Computed values

Compound & Space group & System & Functional & Remark & ΔH_f (E_F = E_VBM + E_g/2) [eV] & Preferred defect charge q with the electron chemical potential at mid-gap [e] \\
\hline
cubic ZnTe & #216 & chromium substituting for zinc, with the pure elements as reservoirs & r²SCAN+rVV10 with HSE06 band edges & not checked against measurements & 1.20 & 0.00 \\